DFT results

| Compound | System | Functional | Remark | ¹⁷O quadrupole coupling C_Q (eQV_zz/h) [MHz] | Electric field gradient asymmetry parameter |
|---|---|---|---|---|---|
| non-crystalline In–Ga–Zn oxide with [In]:[Ga]:[Zn] = 3:1:1 | O atom (bonded to 2 In and 2 Zn at 1.95 to 2.39 Å), quenched sample no. 8, free of defects | DFT-r2SCAN | such values missed their lab check; a learned potential made the glass; the sign means little, as η is near 1 | 3.49 | 0.94 |